Simulation summary

Task: estimate the HSE result for a nanosheet of MoS<sub>2</sub> (+4.5% biaxial strain in its plane).
Answer: electron affinity (EA) 4.80 eV

Q: What does r2SCAN+D3(BJ) give for PtHfSe<sub>4</sub> (C2/m, No. 12) (-1.5% biaxial strain in the (100) plane)?
A: The E(ε) − E(0) is 4.482 meV per atom and the average in-plane stress (tensile positive) is -1.982 GPa.

Task: estimate the GGA-PBEsol result for Fe<sub>4</sub>TaCa (F-43m, No. 216) (+3% biaxial strain in the (001) plane, other dimensions held).
Answer: calculated bandgap 0.00 eV

Q: What does GGA-PBEsol give for NiSbS2Te2 (P-6m2)?
A: The N(E) within ~0.2 eV of E<sub>F</sub> is 0.526 states/eV per atom.